DFT results

Q: What does DD-RSH-CAM give for a substitutional Ru impurity at the Ge site (RuGe) in quartz-type GeO2?
A: The classical barrier to nonradiative capture (electron capture at charge +1) is 2.63 eV.

Q: What does DD-RSH-CAM give for a substitutional Mo impurity at the Ba site (MoBa) in tetragonal BaTiO3 in P4mm, tetragonal (remark: the perfect host is probably unstable at 0 K)?
A: The classical barrier to nonradiative capture (electron capture at charge +4) is 0.18 eV.